First-principles data

compound  functional  adhesion energy [meV Å⁻²]  interlayer distance [angstrom]  dipole-induced potential step at the interface [eV]
bilayer with SnSe₂ on top of In2Se3-oct  r2SCAN+rVV10  12.4  3.49  -0.0409
CdCl2 on Sb2Te3  r2SCAN+rVV10  10.6  3.58  -0.0419